Calculated properties

Compound	Space group	Case	Theory	Formation energy per atom [eV/atom]	experimental value
Ti3Mo2Si3N	P63/mcm	-	r2SCAN	-0.97	-
Th2SnC6	P-3m1	-	r2SCAN	-0.13	-
PaWBeB	P212121	-	r2SCAN	-0.16	-
Sr2In	P63/mmc	-	r2SCAN	-0.38	-
Pd4ZnAl3	R-3m	-	PBEsol	-0.82	-
ScPtAs	F-43m	-	r2SCAN+D4	-1.26	-
Pr2CoScO6	P21/c	-	r2SCAN	-3.13	-
RaAl6Ge2	I4/mmm	-	r2SCAN	-0.17	-
TiNb10Cu	P4mm	-	r2SCAN	0.01	-
Ca2PdPt2	Immm	-	PBEsol	-0.80	-
rock-salt SnSe	Fm-3m	-	r2SCAN	-0.41	SnSe (Pnma): formation enthalpy -92 kJ/mol (298 K)
KZrSnF7	Cmcm	-	r2SCAN+rVV10	-3.36	-
RbSnBi	P63mc	-	r2SCAN+rVV10	-0.35	-
ordered CsBr2.25Cl0.75	R3m	-	r2SCAN+rVV10	-1.19	-
TiAl2Si	I4/mmm	-	r2SCAN	-0.41	-
Rb2IrAs2	Cmcm	no spin	r2SCAN	-0.40	-
rutile FeF2	P42/mnm	-	r2SCAN+U	-2.54	formation enthalpy -168 kcal/mol, or -2.43 eV/atom (rutile)
MgRh6P4	P-6m2	-	r2SCAN+rVV10	-0.81	-
La2O3	Cmc21	-	r2SCAN	-3.58	La2O3 (P-3m1): formation enthalpy -1795 kJ/mol
Li2AlSi	F-43m	-	r2SCAN	-0.05	-
LuCl3	C2/m	-	rev-vdW-DF2	-2.41	formation enthalpy -985.7 kJ/mol (298 K)
TlNbOI4	C2	-	r2SCAN+rVV10	-1.08	-
Y7Sc3Ge6	P-62m	-	PBE	-0.80	-
Ca4Al8TeSe15	P2	-	r2SCAN	-1.37	-